First-principles data

Ca2NiAu3Ga4 (space group P-4m2) (+1.2% biaxial strain in the (100) plane) was studied in LDA, where its average DOS within approximately ±0.2 eV of the Fermi level equals 0.478 states/eV per atom.

Hf2PtGe (space group P21/m) (on the lattice of Hf2CoGe) was studied in AM05, where its average DOS within approximately ±0.2 eV of the Fermi level equals 0.594 states/eV per atom.

Within r2SCAN, tetragonal In₅MnPd₄ (space group P4/mmm) is found to have an average DOS within approximately ±0.2 eV of the Fermi level of 0.327 states/eV per atom, a spin polarization around the Fermi energy of -10.94 % and a maximum atom-resolved spin moment of 3.667 μ_B.

Within PBEsol, monoclinic CGa₂Mn₂Sc₂ (space group C2/m) (-1.6% biaxial strain in the (001) plane) is found to have an average DOS within approximately ±0.2 eV of the Fermi level of 0.607 states/eV per atom, an E_strain of 6.869 meV per atom and a mean in-plane normal stress in the tension-positive convention of -4.865 GPa.